Computed values

AM05 gives rhombohedral LaAuCo2 (space group R3m) a magnetic moment per atom of 0.65 μB per atom.
v2-sregTM gives tetragonal Sc2TiMnAu8 (space group I4/mmm) a magnetic moment per atom of 0.37 μB per atom.